When Ru(hfac)* + O* to Ru* + CF3C(O)2CHC(CF3)O* on ruthenium(0001) (hfac: hexafluoroacetylacetonate) is calculated with rev-vdW-DF2 (remark: the saddle is only one stage's, and another may be higher; the barrier may be far too high, as the path may not begin at the reactant's lowest pose; DFT didn't follow the whole path), the rigid-slab imaginary frequency at the first-order saddle point, given as a positive number is 34 cm-1.